First-principles data

1. unfunctionalized RuO$_{2}$(110), ordered monolayer of the thiol C12H26S (R-SH → RS* + H*, R = dodecyl, H* on a surface anion): optB88-vdW on rev-vdW-DF2 geometries (remark: this kind of calculation missed its lab check; r2SCAN+rVV10's magnetism here may be an artefact; at one density or more, a packing that reacted further is lower, so the layer may not last; at one density or more, without spin, though the layer may be magnetic) most stable coverage by energy per molecule (among 2.55, 3.4 and 5.1) 2.55 molecules/nm²
2. aqueous [Ge(C4H5O5)(OH)3], tetrahedral, singlet, ligand bound by 1 alcohol O, protonated at carboxyl O ×2; ligand, in any protonation state: L-malate: B3LYP-D4/C-PCM with no outer waters highest vibrational wavenumber in the harmonic approximation 3793 cm^-1
3. fluorite calcium fluoride, substitutional La on the Ca site, net spin 0 μB at charge -1 and 1 μB at charge -2: HISS (remark: a lower electronic state was found; such values missed their lab check) reorganization energy in charge state -1, from the optimized geometry of charge state -2 1.17 eV, electron–phonon coupling strength (Huang–Rhys factor) in charge state -1, from the geometry of charge state -2 25, effective phonon energy ħΩ in charge state -1, along the -1/-2 configuration coordinate 39 meV, reorganization energy in charge state -2, from the optimized geometry of charge state -1 1.15 eV, electron–phonon coupling strength (Huang–Rhys factor) in charge state -2, from the geometry of charge state -1 25, effective phonon energy ħΩ in charge state -2, along the -1/-2 configuration coordinate 39 meV
4. reaction SiH2I2* → SiH2I* + I* on Si-terminated PtSi(011) (axes b < a < c) precovered with 3.8 CH3 per nm², 1.58 nm² cell: rev-vdW-DF2 (remark: not checked against measurements) reaction energy E$_{rxn}$, non-interacting separate adsorbates -1.58 eV
5. bare bixbyite Y2O3(111), top Y atom (originally bonded to 5 O) carrying 3 Cl and 2 PEt3 (the surface has 3 H on its O atoms), 1.94 nm² cell: r²SCAN+rVV10 (remark: a state may be metastable) Bader net atomic charge (NAC) of Y 2.15 e, Q$_{Bader}$(ligands, total) -2.37 e, outward relaxation of the Y atom 1.59 Å, minimum Y-surface bond length 2.12 Å, number of bonds still linking the Y atom to the surface 2
6. added Cd atom in a-Si$_{3}$N$_{4}$, charge +1, mean over cells' lowest sites: r2SCAN meta-GGA (remark: a learned potential made the glass; the guest binds to a flaw of the glass in some cells; charge or spin leaves the guest in some cells) Bader partial charge of cadmium 0.94 e, N↑ − N↓ 1 Bohr magnetons
7. Ga-doped m-Hf$_{0.25}$Zr$_{0.75}$O$_{2}$ (P21/c), 6.25 cat% Ga, with 1.56% compensating O vacancies, stress-free, one quasi-random Zr23Hf7Ga2O63 cell: r2SCAN meta-GGA mean static relative permittivity at constant strain 19.2, minimum principal value of the static relative permittivity tensor at fixed strain 16.2, ε$_{2}$^S (static, ε$_{1}$^S ≤ ε$_{2}$^S ≤ ε$_{3}$^S, principal values) 19.8, greatest principal value of the static relative permittivity tensor at zero strain change 21.5
8. added Mg atom in a-Mo$_{2}$C, relaxed from the largest voids, mean over sites: r2SCAN meta-GGA (remark: a learned potential made the glass) atoms-in-molecules (AIM) charge on Mg in its relaxed site 1.57 e, atoms-in-molecules (AIM) volume of Mg at its stable site 4.6 Å³, magnetic moment of Mg at its equilibrium site 0 Bohr magnetons, nearest-neighbor distance of Mg in the relaxed structure 2.13 Å
9. amorphous 3:1:1 indium-gallium-zinc oxide, O atom (bonded to 2 In and 2 Ga; to 1 In and 2 Ga without the defect; 3.38 Å from the defect) at interstitial H (charge -1; as a hydroxyl; nearest metals Zn at 2.5 Å, In at 2.6 Å, In at 2.6 Å, Ga at 2.6 Å and In at 2.9 Å): r2SCAN meta-GGA (remark: such values missed their lab check; a learned potential made the glass; metals trap two of the electrons, and in HSE06 such forms are almost never as stable as charge +1; includes a lasting rearrangement of the glass; the sign means little, as η is near 1) ¹⁷O C_Q 4.05 MHz, quadrupolar asymmetry 0.95
10. α-PbO$_{2}$ form of TiO$_{2}$ co-doped on the Ti sublattice with 2 Zn and 4 Sb per 12 formula units, lowest arrangement found, stress-free, space group P1: HSE06 on r²SCAN+rVV10 geometries (remark: not checked against measurements; the α-PbO2-type cell's phonons weren't tested) calculated bandgap 3.98 eV
11. an N vacancy with added Cl near the interface of SiO2 on GaN(1-100), 0.5 Å into the GaN from interface 1: r2SCAN meta-GGA (remark: one site in one model; includes a wider rearrangement of the stack; not checked against measurements) Cl binding energy at fixed charge state q = +2 (free-atom reference, positive = bound) 3.49 eV, Cl binding energy E$_{b}$ (free-atom reference, positive if bound, E$_{F}$ at GaN midgap) 3.12 eV
12. O$_{3}$ on a fluorinated monoclinic ZrO$_{2}$(001) slab with 7.5 F in bridging sites per nm², coverage 0.93 per nm², intact: ωB97M-V//r²SCAN+rVV10 (remark: not checked against measurements) adsorption energy, defined as E(adsorbate/surface) − E(surface) − E(free adsorbate) -0.55 eV
13. substitutional F on the O site in amorphous Ga-Zn-O (Ga:Zn = 1:5), at an O site originally bonded to Zn at 1.90 Å, Zn at 1.95 Å, Zn at 1.99 Å, Zn at 2.06 Å: r2SCAN meta-GGA (remark: a learned potential made the glass; not checked against measurements; one site in one model) Fermi level, counted upwards from the conduction band minimum, at which the ion takes two electrons and parts into a neutral O vacancy and a distant ion (charge +1) 0.40 eV
14. short-circuited TiN(111)/Hf$_{0.5}$Zr$_{0.5}$O$_{2}$(001)/TiN(111) capacitor with a polar Pca2_1 film and Ti-terminated electrodes, 8 cation planes thick, ordered alloy, rock-salt TiN strained to fit the film, abrupt single-domain model, polarization counted from cubic fluorite, with 1/2 F added for each outermost cation at its top interface, polarized toward the top interface: PBEsol on r²SCAN+rVV10 geometries (remark: not checked against measurements; sensitive to spin) electric field across the film thickness (negative when opposing the polarisation) -0.4 MV/cm
15. B interstitial in an a-HfO$_{2}$/a-SiO$_{2}$ stack sandwiched between TiN(001) electrodes, with an excess of 1.7 O atoms per nm², 1.5 Å from the electrode's outer plane at interface 1 (with the amorphous HfO2), 8.6×10¹³ per cm²: LAK (remark: one site in one model; includes a wider rearrangement of the stack; not checked against measurements) formation energy at the electrode's Fermi level (against α-rhombohedral B) 2.06 eV
16. the aqueous cleavage of the Si-O bond of Si(OH)3-OSi(OSiH3)3 (a cluster model of SiO2) by HF with H3O⁺, 3 further explicit waters, etchant at 1 mol/L, its parts already together, associative path: ωB97M-V/SMD//B3LYP-D4 (remark: this method missed its lab check) electronic energy of the product complex relative to the isolated reactants -52.1 kJ/mol